r2SCAN+rVV10 predicts that Ge3La8STe4 in No. 166 has a mean Bader charge (La) of 1.57 e, a mean Bader charge (Ge) of -1.90 e, a mean Bader charge (Te) of -1.33 e and a mean Bader charge (S) of -1.49 e.

r²SCAN predicts that K2Rh2NpS6 in C2/m has a mean Bader charge (K) of 0.82 e, a mean Bader charge (Rh) of 0.60 e, a mean Bader charge (Np) of 1.97 e and a mean Bader charge (S) of -0.80 e.

r2SCAN+U predicts that LaNaNiO6W in No. 11 has a mean Bader charge (Na) of 0.90 e, a mean Bader charge (La) of 2.18 e, a mean Bader charge (Ni) of 1.39 e, a mean Bader charge (W) of 3.15 e and a mean Bader charge (O) of -1.27 e.

r²SCAN predicts that EuZnIO6 in P312 has a mean Bader charge (Eu) of 2.21 e, a mean Bader charge (Zn) of 1.40 e, a mean Bader charge (I) of 3.67 e and a mean Bader charge (O) of -1.21 e.